First-principles data

According to PBEsol, Ru substituting for Fe in Sr3HfFe2O9 in P-3m1 (1 in 6) has an electronic density of states near the Fermi level (within about 0.4 eV) of 0.316 states/eV per atom, a spin polarization near EF of -21.12 % and a total spin magnetic moment of the cell of 16.01 μB.